DFT results

* Ru(0001) (clean) vs. a-Ta2O5 (4.7 OH nm⁻²), initial uptake of bis(ethylcyclopentadienyl)ruthenium after the inhibitor butylphosphonic acid (100 Pa; a full layer wherever it stays), precursor gas at 10 Pa: transition-state theory on r2SCAN+rVV10 (no better than guessing on published processes) (remark: this method missed its lab check on sticking probabilities; first steps on ideal surfaces, not a film's selectivity; one patch of a glass that a learned potential made; the slab has a lower form; this approach missed its lab check on selectivity; uptake on Ru(0001) may be too low; uptake on Ta2O5 may be too low) log10(R_Ru(0001)/R_Ta2O5) for uptake at 150 °C -14.6, log10(R_Ru(0001)/R_Ta2O5) for uptake at 250 °C -11.7